Computed values

When Mo(C2H4)F5 adsorbed on Mo(110) is calculated with rev-vdW-DF2 (remark: some starts fell apart, so it may be short-lived), the shortest bond from adsorbate Mo to surface Mo is 2.64 Å, the shortest bond from adsorbate C to surface Mo is 2.20 Å, the shortest bond from adsorbate H to surface Mo is 2.01 Å, the shortest bond from adsorbate F to surface Mo is 2.08 Å, the Mo-C bond length within the adsorbate is 2.68 Å and the C-H bond length within the adsorbate is 1.16 Å.